DFT results

At the r2SCAN level, Nb1 Ru6 Y5 (Immm, No. 71) shows an ε1 at 633 nm of 1.6 and an ε″(633 nm) of 18.